Simulation summary

formula  system  method  remark  estimated asymptotic outward kinetic energy of F for an initial recoil energy of 6.741 eV [eV]  estimated asymptotic outward kinetic energy of F for an initial recoil energy of 8.312 eV [eV]
Si(111) with one Si-Cl bond per outermost atom, of which 7.8 per nm² are converted to Si-F  recoil ejection of F from the surface, kick along the outward normal to the F atom, which has 1 F-Si bond to the surface and is outermost, 1.15 nm² cell at 0 K  r2SCAN molecular dynamics  not checked against measurements  0.08  2.02